| Compound | Space group | System | Method | Remark | Anharmonic fundamental wavenumber (along this mode alone) [cm-1] | Anharmonic first-overtone wavenumber [cm-1] | Anharmonic fundamental wavenumber (with D in place of H) [cm-1] | Anharmonic H/D wavenumber ratio | Anharmonic change of the wavenumber (from the harmonic one) [%] |
|---|---|---|---|---|---|---|---|---|---|
| zinc-blende GaP | F-43m | Te on P's site next to interstitial H, charge 0, C3v symmetry, local vibrational mode: the highest of 2, mainly a stretch of Ga-H | r2SCAN | the cell may be too small; the neighbours' giving way would lower it by roughly 1% | 1621 | 3187 | 1164 | 1.393 | -3.5 |
| antiferrodistortive TiSrO$_3$ | - | sodium-hydrogen pair (Na$_{\mathrm{Sr}}$–H$_{\mathrm{i}}$), charge 0, C1 but nearly Cs symmetry, local vibrational mode: the only one, mainly a stretch of O-H | r2SCAN | the perfect host has unstable modes in r2SCAN | 3588 | 7014 | 2641 | 1.359 | -4.2 |